When the (010) surface plane of GeSi3C3Sn [Amm2] (6.9-Å-thick slab) is calculated with DFT-PBEsol, the surface energy per unit area is 1.46 J m⁻².
We ran PET-MAD-S 1.6 (machine-learned potential) on the (10-11) surface plane of Sc4Ir2Pt [R-3m] (11.5-Å-thick slab) and found that its surface energy per unit area is 1.73 J m⁻².
We ran PET-OMat-S (machine-learned potential) on the (110) surface of MoNi2Zn [P4/mmm] (11.1 Å film) and found that its surface energy per unit area is 2.18 J m⁻².
We ran r2SCAN+SOC on the (110) surface plane of ScHfRhZn [P4mm] (4.6-Å-thick slab) and found that its surface energy per unit area is 1.58 J m⁻².
We ran DFT-PBEsol on the (010) surface of HfH2Se2 [C2/m] (11.4 Å film) and found that its surface energy per unit area is 0.51 J m⁻².
When the (100) surface plane of Pd7In [I4/mmm] (5.9-Å-thick slab) is calculated with DFT-HSE06 (remark: doubtful: it includes the strain energy of another functional's geometry), the surface energy per unit area is 1.46 J m⁻².
We ran BEEF-vdW on the (11-20) surface plane of HCoO2 [R-3m] (11.4-Å-thick slab) (remark: doubtful: it includes the strain energy of another functional's geometry) and found that its surface energy per unit area is 1.60 J m⁻².
We ran DFT-HSE06 on the (110) surface plane of In2Te [C2/m] (12.4-Å-thick slab) (remark: doubtful: it includes the strain energy of another functional's geometry) and found that its surface energy per unit area is 0.25 J m⁻².
We ran PET-OMat-S+D3(BJ) (machine-learned potential) on the (100) surface plane of YSc4AlN6 [C2/m] (4.7-Å-thick slab) (remark: doubtful: the cell's symmetry or starting geometry may have kept it from a lower structure) and found that its surface energy per unit area is 3.35 J m⁻².
When the (110) surface plane of Ti2WAl [P4/mmm] (4.6-Å-thick slab) is calculated with r2SCAN+rVV10, the surface energy per unit area is 2.57 J m⁻².
We ran DFT-PBEsol on the (100) surface plane of Pu2Pd2In [P4/mbm] (3.7-Å-thick slab) (remark: not the ground state) and found that its surface energy per unit area is 1.33 J m⁻².
We ran DFT-HSE06 on the (101) surface plane of SrNi2Ga2 [I4/mmm] (11.5-Å-thick slab) (remark: doubtful: it includes the strain energy of another functional's geometry) and found that its surface energy per unit area is 0.90 J m⁻².
When the (001) surface plane of Mg3Pd3Ga2 [Cmcm] (13.1-Å-thick slab) is calculated with DFT-PBEsol, the surface energy per unit area is 1.17 J m⁻².
We ran DFT-PBEsol on the (010) surface of Ti3Se [Cmcm] (9.4 Å film) and found that its surface energy per unit area is 2.17 J m⁻².
We ran r2SCAN+D3(BJ)-ATM+SOC on the (110) surface plane of TaPtCuZn [F-43m] (13.0-Å-thick slab) (remark: doubtful: it includes the strain energy of another functional's geometry) and found that its surface energy per unit area is 2.26 J m⁻².
When the (110) surface plane of WMo2Co2 [I4mm] (4.4-Å-thick slab) is calculated with PET-OMat-S (machine-learned potential), the surface energy per unit area is 2.44 J m⁻².
When the (100) surface plane of Pb3Sn2Se2Te3 [C2/m] (12.7-Å-thick slab) is calculated with SevenNet-0 (machine-learned potential), the surface energy per unit area is 0.22 J m⁻².
When the (10-10) surface plane of Cu5In [P-62m] (11.9-Å-thick slab) is calculated with DFT-HSE06 (remark: doubtful: it includes the strain energy of another functional's geometry), the surface energy per unit area is 1.45 J m⁻².
We ran r2SCAN+D3(BJ) on the (100) surface plane of CaPd2Sn [Pmmn] (11.4-Å-thick slab) and found that its surface energy per unit area is 1.22 J m⁻².
When the (110) surface plane of Zr3Au [P4/mmm] (4.5-Å-thick slab) is calculated with DFT-r2SCAN, the surface energy per unit area is 1.61 J m⁻².
We ran PET-OMAD-S (machine-learned potential) on the (010) surface plane of WSnS3Te [Imm2] (8.7-Å-thick slab) and found that its surface energy per unit area is 0.17 J m⁻².
We ran DFT-PBEsol on the (0001) surface of Fe7Co2 [P-3m1] (21.8 Å film) and found that its surface energy per unit area is 3.28 J m⁻².
We ran PET-OMAD-S (machine-learned potential) on the (100) surface plane of BaPtZn3 [I4mm] (6.6-Å-thick slab) and found that its surface energy per unit area is 0.75 J m⁻².
When the (100) surface of ScTi2N2 [Immm] (9.3 Å film) is calculated with DFT-r2SCAN, the surface energy per unit area is 2.66 J m⁻².
We ran DFT-HSE06 on the (10-10) surface of Au3Ag3Al2 [P-62m] (6.3 Å film) (remark: doubtful: it includes the strain energy of another functional's geometry) and found that its surface energy per unit area is 1.07 J m⁻².
When the (010) surface of Sr3InAlSi2 [Imm2] (7.2 Å film) is calculated with HSE12s (remark: doubtful: it includes the strain energy of another functional's geometry), the surface energy per unit area is 0.84 J m⁻².
We ran DFT-PBEsol on the (001) surface plane of zirconium disulfide (ZrS2) [Fd-3m] (7.7-Å-thick slab) and found that its surface energy per unit area is 0.58 J m⁻².
We ran r2SCAN+SOC on the (010) surface plane of Y7Pd2S2 [Imm2] (7.4-Å-thick slab) (remark: doubtful: it includes the strain energy of another functional's geometry) and found that its surface energy per unit area is 1.44 J m⁻².
When the (110) surface of AuCu [Pm-3m] (4.3 Å film) is calculated with WC (remark: doubtful: it includes the strain energy of another functional's geometry), the surface energy per unit area is 1.27 J m⁻².
We ran PET-OMat-S (machine-learned potential) on the (010) surface plane of LaPdCuSn2 [P2_1/m] (6.7-Å-thick slab) and found that its surface energy per unit area is 0.90 J m⁻².
When the (10-10) surface plane of ScAl5N6 [P31m] (14.3-Å-thick slab) is calculated with DFT-HSE06, the surface energy per unit area is 2.31 J m⁻².
When the (0001) surface plane of hcp hafnium (10.0-Å-thick slab) is calculated with DFT (LDA), the surface energy per unit area is 1.96 J m⁻².